{"formula": "amorphous phase of In-Ga-Zn-O with 2:3:1 cation stoichiometry", "case": "O atom (neighbours Ga at 1.76 Å (which has 3 O), In at 2.06 Å (6 O), Zn at 2.17 Å (5 O); 3.11 Å from the defect) at an O vacancy (charge +2; the missing O was bonded to 2 In and 2 Ga; nearest metals Ga at 2.4 Å, In at 2.5 Å, Ga at 2.6 Å, In at 2.9 Å and In at 3.6 Å)", "xc": "HSE06 on r²SCAN geometries", "remark": "such values missed their lab check; a learned potential made the glass", "¹⁷O NMR quadrupolar coupling parameter C_Q [MHz]": 6.40, "asymmetry parameter of the nuclear quadrupole interaction": 0.64}
{"formula": "adsorbate-free TiN(100)", "case": "one impact of a neutral 50 eV Ar atom, incident along the normal, aimed at a point 0.1 Å from the highest Ti atom, on a line that passes 0.10 Å from Ti 0.2 Å below the top and 0.10 Å from N 2.2 Å below the top, slab at 0 K, at the moment of the greatest force on the projectile", "xc": "PBEsol on r²SCAN geometries", "remark": "not checked against measurements; one trajectory, not a mean", "potential energy with respect to the substrate at rest and the projectile at infinite separation [eV]": 29.17}
{"formula": "H-terminated Ge(001)-(2×1)", "case": "reaction Ga(CH3)3(g) + H* → Ga(CH3)2* + CH4(g) (exchange with a surface group; the two bonds swap partners) at a surface Sn atom next to Ge, periodic surface cell, 2.56 nm²", "xc": "HSE06-D3(BJ)//r²SCAN+rVV10", "remark": "not checked against measurements", "surface reaction barrier from the adsorbed reactant, E_act [eV]": 0.82, "ETS − E(separated reactants) [eV]": 0.16, "ΔE‡_rev (adsorbed products) [eV]": 1.71, "effective energy barrier including the desorption step (largest climb from any state to any later state) [eV]": 0.82}
{"formula": "amorphous gallium-zinc oxide (1:5 Ga:Zn)", "case": "Zn atom (with a share of the trapped electrons; neighbours O at 1.96 and 1.98 Å; nearest metal Zn at 2.35 Å; 3.87 Å from the defect) at interstitial H (charge -1; as a hydroxyl; nearest metals Zn at 2.4 Å, Zn at 2.5 Å, Zn at 2.6 Å, Zn at 2.6 Å and Zn at 2.8 Å)", "xc": "r²SCAN", "remark": "such values missed their lab check; a learned potential made the glass; it may ionize in a larger cell; metals trap two of the electrons, and in HSE06 such forms are almost never as stable as charge +1; includes a lasting rearrangement of the glass", "⁶⁷Zn quadrupole coupling C_Q (eQV_zz/h) [MHz]": 42.4, "asymmetry parameter of the nuclear quadrupole interaction": 0.21}
{"formula": "HfZrO4", "sg": "Pc", "case": "La on Hf's site next to N on O's site, polar orthorhombic phase, Hf and Zr in alternate (001) planes, charge 0, on the O site with 2 Hf at 2.12 to 2.24 Å and 2 Zr at 2.15 to 2.26 Å", "xc": "r²SCAN", "remark": "such values missed their lab check, which had only other elements; the frozen core may make Hf's shifts 10 to 20% too large", "Hf 4f binding energy shift relative to defect-free bulk in the initial-state approximation (single atom 2.6 Å from the defect centre) [eV]": -0.24}
{"formula": "cubic AlP (aluminum phosphide)", "sg": "F-43m, no. 216", "case": "cleavage along the (111) plane, interlayer spacing 2.37 Å at the cut, Al termination on one face and P on the other", "xc": "r²SCAN+rVV10 on r²SCAN geometries", "remark": "not checked against measurements", "maximum traction under rigid separation (estimated at the r2SCAN peak-traction opening) [GPa]": 22.4}
{"formula": "hafnon (hafnium silicate)", "case": "La-on-Hf substitution paired with an Y-on-Hf substitution, most favourable atomic arrangement for each defect charge", "xc": "HSE", "remark": "the supercell may bias an open shell's anisotropy; not checked against measurements", "ε(+1/0) − E_VBM at ΔV/V = -1.5% (hydrostatic) [eV]": 0.246, "ε(+1/0) − E_VBM at ΔV/V = +1.5% (hydrostatic) [eV]": 0.253, "thermodynamic transition level ε(+1/0) relative to the valence band maximum under -2% biaxial strain in the (001) plane [eV]": 0.192, "thermodynamic transition level ε(+1/0) relative to the valence band maximum under +2% biaxial strain in the (001) plane [eV]": 0.264, "(+1/0) charge transition level above the VBM at -1% strain under uniaxial stress along [100], most favorable defect orientation [eV]": 0.261, "(+1/0) charge transition level above the VBM at +1% strain under uniaxial stress along [100], most favorable defect orientation [eV]": 0.273}
{"formula": "ZnO (zinc oxide)", "case": "Ag-on-Zn substitution paired with a N-on-O substitution, charge -1, C3v symmetry, atom: the defect's N, with 3 Zn and 1 Ag as neighbours", "xc": "r²SCAN", "highest single-atom vibrational wavenumber with all other atoms frozen [cm⁻¹]": 590, "Einstein-oscillator wavenumber ν̃_E for one atom vibrating along its second-stiffest axis in an otherwise rigid lattice [cm⁻¹]": 590, "lowest vibrational wavenumber from the single-atom partial Hessian (all other atoms frozen) [cm⁻¹]": 418}
{"formula": "amorphous indium-gallium oxide (1:1 In:Ga)", "case": "O atom (bonded to 2 In and 2 Ga; 3.94 Å from the defect) at interstitial H (charge +1; as a hydroxyl; nearest metals Ga at 2.5 Å, In at 2.6 Å, Ga at 2.6 Å, Ga at 2.7 Å and In at 2.8 Å)", "xc": "r²SCAN", "remark": "such values missed their lab check; a learned potential made the glass; includes a lasting rearrangement of the glass", "¹⁷O NMR quadrupolar coupling parameter C_Q [MHz]": -3.19, "asymmetry parameter of the nuclear quadrupole interaction": 0.76}
{"formula": "amorphous indium-zinc oxide (1:2 In:Zn)", "case": "O atom (bonded to 2 In and 2 Zn; to 2 In and 1 Zn without the defect; 3.24 Å from the defect) at interstitial H (charge -1; as a hydroxyl; nearest metals Zn at 2.5 Å, Zn at 2.7 Å, In at 2.8 Å, Zn at 2.8 Å and In at 3.1 Å)", "xc": "r²SCAN", "remark": "such values missed their lab check; a learned potential made the glass; it may ionize in a larger cell; metals trap two of the electrons, and in HSE06 such forms are almost never as stable as charge +1; includes a lasting rearrangement of the glass", "¹⁷O NMR quadrupolar coupling parameter C_Q [MHz]": -2.63, "asymmetry parameter of the nuclear quadrupole interaction": 0.78}
{"formula": "sapphire (alumina)", "case": "C-on-Al substitution paired with the O vacancy, μ_tot(q = -1) = 2 μB, μ_tot(q = -2) = 1 μB", "xc": "HSE", "remark": "the same atoms are lower as another defect; it has rearranged away from the named sites; such values missed their lab check", "reorganization energy in charge state -1, from the optimized geometry of charge state -2 [eV]": 1.76, "S (q = -1, from the q = -2 geometry)": 23, "1D effective phonon energy ħΩ, charge -1, -1/-2 CCD [meV]": 72, "reorganization energy in charge state -2, from the optimized geometry of charge state -1 [eV]": 1.80, "S (q = -2, from the q = -1 geometry)": 24, "1D effective phonon energy ħΩ, charge -2, -1/-2 CCD [meV]": 70}
{"formula": "reaction Ni(tmeda)Cl2(g) + 2 [Al(CH3)2Cl]2(g) → NiAl(s) + 3 Al(CH3)Cl2(g) + tmeda(g) + 5 CH3(g)", "case": "tmeda: tetramethylethylenediamine", "xc": "r²SCAN+rVV10//rev-vdW-DF2", "remark": "this method missed its lab check, putting depositions too far uphill", "reaction energy (electronic) [eV]": 9.14, "thermodynamic driving force as ΔG of reaction at 200 °C, each gas at 1 bar [eV]": 3.93, "thermodynamic driving force as ΔG of reaction at 300 °C, each gas at 1 bar [eV]": 2.99, "thermodynamic driving force as ΔG of reaction at 400 °C, each gas at 1 bar [eV]": 2.06}
{"formula": "tetragonal NbAl3 (niobium trialuminide)", "sg": "I4/mmm, no. 139", "case": "D022 structure, uniaxial tension along [100] at a constant hydrostatic pressure of 8 GPa, all other stress components relaxed, stress and strain measured from the hydrostatic state", "xc": "r²SCAN", "remark": "past the first instability in r2SCAN", "true tensile stress at 15% strain [GPa]": 28.4, "true tensile stress at 16.2% strain [GPa]": 28.0, "true tensile stress at 17.5% strain [GPa]": 2.29}
{"formula": "monoclinic arsenic triselenide", "sg": "P21/c, no. 14", "case": "W-on-As substitution, site 4e (3 × Se, mean bond length 2.43 Å)", "xc": "r²SCAN+rVV10", "Q_Bader(W), q = +3 [e]": 1.46, "Q_Bader(W), q = +2 [e]": 1.39, "Q_Bader(W), q = 0 [e]": 1.32, "Q_Bader(W), q = -3 [e]": 1.22}
{"formula": "t-ZrO2:Ho (P42/nmc) with 12.5% Ho on the cation sublattice and 3.12% charge-compensating V_O on the O sublattice", "case": "fully relaxed, single Zr28Ho4O62 SQS", "xc": "r²SCAN+rVV10", "mass per unit volume [g cm⁻³]": 6.444, "effective frequency of the polar lattice vibrations [cm⁻¹]": 242}
{"formula": "insertion MoO2Cl2(g) + GeH2(g) → MoO2(GeH2Cl)Cl(g)", "xc": "transition-state theory with Eckart tunneling on ωB97M-V//ωB97X-D3(BJ)", "remark": "this method missed its lab check on rates; in ωB97M-V at 300 °C it's limited by collisions, so only an upper bound; overstated, as the saddle lies below the reactants; may be far slower at low pressure", "common logarithm of the limiting high-pressure reaction probability per collision at 100 °C": 0.0, "common logarithm of the limiting high-pressure reaction probability per collision at 200 °C": 0.0, "common logarithm of the limiting high-pressure reaction probability per collision at 300 °C": 0.0, "common logarithm of the limiting high-pressure reaction probability per collision at 400 °C": 0.0}
{"formula": "elementary step MoO2Cl2* → MoOCl2* + O* on the Si termination of Mo3Si(110) at 7.4 nm⁻² Cl precoverage", "case": "cell cross-section 1.35 nm^2", "xc": "harmonic transition-state theory on RPBE//rev-vdW-DF2", "remark": "the layer rearranges into a higher form than its reference, and a lower one may exist; may be too fast, as any rise to the separated fragments isn't counted; the reactant is unbound in this method, so this means little", "log10 k_fwd (s⁻¹) at 200 °C": 10.3, "log10 k_fwd (s⁻¹) at 300 °C": 10.8, "log10 k_fwd (s⁻¹) at 400 °C": 11.2}
{"formula": "SiO2/Si0.75Ge0.25(001) strained to Si", "case": "Si atom (bonded to 1 H at 1.56 Å and 3 Si at 2.33 to 2.34 Å; bonded to the added H; 7.7 Å into the Si0.75Ge0.25 from the interface) at interstitial H (charge +1; 6.8 Å into the Si0.75Ge0.25 from the interface) in a stack", "xc": "HSE", "remark": "one small model of the interface; the alloy is an ordered stand-in", "silicon partial atomic charge (IAO scheme, ground state) [e]": 0.21}
{"formula": "F2 adsorbed on hydroxylated β-Ga2O3(010), with 5.8 terminal OH and 5.8 bridging OH per nm²", "case": "coverage 0.73 per nm², intact", "xc": "r²SCAN+rVV10", "remark": "partly dissociated, with a bond stretched by over 18%; at best metastable, as a reacted form is lower in r2SCAN+rVV10", "shortest bond from adsorbate F to surface O [Å]": 1.87, "minimum H-bond length, surface O-H···F (H···acceptor distance) [Å]": 1.70, "largest Δd(F-F) on adsorption [Å]": 0.257}
{"formula": "beta-Si3N4", "sg": "P63/m", "case": "Si on N's site next to Ti on Si's site, charge +3, spin 1, on the N site with 3 Si at a mean 1.74 Å, about Cs symmetry, nucleus: Ti with 6 N at 2.47 to 2.61 Å and 3 Si at 2.71 to 2.80 Å, part of the defect and with the most spin", "xc": "r²SCAN on HSE06 geometries", "remark": "transition-metal guests' couplings missed their lab check; much of the isotropic part may be the PAW potential's error; the orbital term is left out, and may be large; in a test radical the isotropic part was over 25% off the all-electron value", "A_iso(⁴⁷Ti) [MHz]": -2.98}
{"formula": "zinc-blende ZnS", "case": "Al-on-Zn substitution paired with an Al-on-Zn substitution, most favourable atomic arrangement for each defect charge", "xc": "r²SCAN", "remark": "not checked against measurements", "V_rel (q = 0) [Å^3]": 1.4, "minimum dE_f/dε over defect orientations for biaxial tensile strain in the (001) plane, charge state 0 [meV/%]": -19, "(dE_f/dε_∥)_max over orientations, (001) biaxial strain, tension positive, q = 0 [meV/%]": 21, "minimum ∂E_form/∂ε over orientations, uniaxial tension along [110] with lateral relaxation, charge state 0 [meV/%]": -10, "rate of change of the formation energy with uniaxial-stress tensile strain along [110], q = 0, highest value over orientations [meV/%]": 25}
{"formula": "rock salt GaN with Mg on 12.5% of the cation sites and Mo on 4.17% of the cation sites", "case": "stress-free, one quasi-random Ga40Mg6Mo2N48 cell", "xc": "r²SCAN+rVV10", "effective number of nearest neighbors of N": 5.7, "average bond length lav of N [Å]": 2.106}
{"formula": "amorphous Ga-Zn oxide (Ga:Zn = 1:1)", "case": "O atom (bonded to 1 Ga and 2 Zn at 1.84 to 1.99 Å), defect-free, quenched sample 5", "xc": "r²SCAN with semicore states", "remark": "such values missed their lab check; a learned potential made the glass", "¹⁷O NMR quadrupolar coupling parameter C_Q [MHz]": 4.51}
{"formula": "amorphous HfO2 with 6.7 F per nm²", "case": "Cl atom (bonded to Ta; one of 3 alike) of intact adsorbed TaCl5, coverage 0.84 per nm²", "xc": "r²SCAN ΔSCF on r²SCAN+rVV10 geometries", "remark": "not checked against measurements; one small patch, and a learned potential made the glass; the surface is metastable, as it has a lower form", "Cl 2p3/2 core-electron binding-energy shift relative to molecular TaCl5 in the gas phase, Cl bound to Ta, mean over 5 atoms [eV]": -0.40, "ΔEIS(Cl 2p3/2) relative to Cl bonded to Ta in gaseous TaCl5, averaged over 5 such Cl atoms [eV]": 0.68, "core-hole screening (final-state) term of the Cl 2p3/2 shift relative to Cl bonded to Ta in gaseous TaCl5, a 5-atom average [eV]": -1.08}
{"formula": "non-crystalline Hf2Si2O5N2", "case": "reaction Si-O + NH3 → Si-NH2 + H-O of one molecule with one Si-O bond, one typical scissile bond of 1.59 Å, first coordination shell of the attacked Si: 4 O, of the leaving O: 1 Si and 1 Hf subtending 129°", "xc": "PBE0-D3(BJ) on r²SCAN+rVV10 geometries", "remark": "a learned potential made the glass", "calculated zone-center band gap of the bare supercell before adding the molecule [eV]": 5.32, "calculated Γ-point electronic gap of the cell in the initial state (molecule in place, not yet reacted) [eV]": 5.45, "calculated band gap Eg of the simulation cell (Γ point, product) [eV]": 5.30}
{"formula": "a-In-Ge-O (In:Ge = 5:1) containing an H_i defect", "case": "simulation cell of 155 atoms, sample ID 5", "xc": "HSE", "remark": "a learned potential made the glass; the activation energy is too high, to judge by measurements on In-Ga-Zn oxides", "effective long-range hopping barrier with the deepest site as energy zero, charge +1 [eV]": 1.14}
{"formula": "reaction CH3OH* → CH3* + OH* on Ir(211) precovered with 1.6 (MeCp) per nm²", "case": "cell cross-section 1.82 nm^2", "xc": "harmonic transition-state theory on rev-vdW-DF2", "remark": "this method missed its lab check on clean surfaces' barriers; a lower path, on which other bonds change too, may exist", "log10 k_fwd (s⁻¹) at 200 °C": -1.8, "log10 k_fwd (s⁻¹) at 300 °C": 0.8, "log10 k_fwd (s⁻¹) at 400 °C": 2.6, "log10 of the reverse reaction rate per site in s⁻¹ at unit coverages and 300 °C": -9.9, "common logarithm of the reaction probability per surface collision from the gas phase at 300 °C, layer blocking not included": -9.1}
{"formula": "the reaction Ni(CH2CHCH2)2* → Ni(CH2CHCH2)(CH2CCH2)* + H* on Si-terminated NiSi2(111) precovered with 15.6 Si per nm²", "case": "1.15 nm² cell", "xc": "harmonic transition-state theory on optB88-vdW//rev-vdW-DF2", "remark": "the same calculation in rev-vdW-DF2 missed its lab check on clean surfaces' barriers; the barrier may be too low, as DFT didn't follow the whole path; may be too fast, as any rise to the separated fragments isn't counted", "log10 k_fwd (s⁻¹) at 200 °C": -4.8, "log10 k_fwd (s⁻¹) at 300 °C": -1.4, "log10 k_fwd (s⁻¹) at 400 °C": 1.0, "reactive sticking coefficient at 300 °C (log10)": -1.8}
{"formula": "elementary step CH3CH2OH* → CH3CHOH* + H* on the Ru(0001) surface precovered by 1.9 chd nm⁻²", "case": "1.59 nm² cell, chd: 1,3-cyclohexadiene", "xc": "harmonic transition-state theory on r²SCAN+rVV10//rev-vdW-DF2", "remark": "the same calculation in rev-vdW-DF2 missed its lab check on clean surfaces' barriers", "log10 k_fwd (s⁻¹) at 200 °C": 6.2, "log10 k_fwd (s⁻¹) at 300 °C": 7.3, "log10 k_fwd (s⁻¹) at 400 °C": 8.0, "log10 of the reverse reaction rate per site in s⁻¹ at unit coverages and 300 °C": 4.4}
{"formula": "gas-phase ligand exchange TiHCpCl2 + SiH4 → TiH2CpCl + SiH3Cl", "xc": "ωB97X-D3(BJ)", "ΔS‡ (298 K, 1 bar, singlet path, vs. separated reactants) [J/(mol K)]": -152.7, "ΔZPVE from the separated reactants to the singlet TS [kJ mol⁻¹]": 8.3}
{"formula": "amorphous In-Ga-Zn oxide (In:Ga:Zn = 2:1:3)", "case": "Zn atom (neighbours O at 1.81, 1.86 and 2.01 Å; nearest metal In at 2.82 Å; 2.73 Å from the defect) at an O vacancy (charge +2; the missing O was bonded to 1 Ga and 2 Zn; nearest metals Zn at 2.0 Å, Ga at 2.4 Å, Zn at 2.7 Å, Zn at 2.8 Å and Ga at 3.3 Å)", "xc": "r²SCAN", "remark": "such values missed their lab check; a learned potential made the glass; includes a lasting rearrangement of the glass; the sign means little, as η is near 1", "⁶⁷Zn quadrupole coupling C_Q (eQV_zz/h) [MHz]": 47.1, "asymmetry parameter of the nuclear quadrupole interaction": 0.95}
{"formula": "amorphous SiOCN with 11% H (modelled as Si40O40N18C10H14)", "case": "reaction Si-N + CH3OH → Si-OCH3 + H-N of one molecule with one Si-N bond, at one 1.72 Å bond picked as typical, with the attacked Si bonded to 2 O and 2 N, and the leaving N to 3 Si at angles of 122° and 127° to the bond", "xc": "PBE0-D3(BJ) on r²SCAN+rVV10 geometries", "remark": "barely checked against measurements; the glass is a bond-switching model; other bonds change too; probably about 0.2 eV too low, to judge by coupled cluster on molecules; the attacked bond doesn't fully break", "ETS (vs. free gas + empty glass) [eV]": 2.42, "ETS − E(lowest state of the molecule beside the bond) [eV]": 2.60}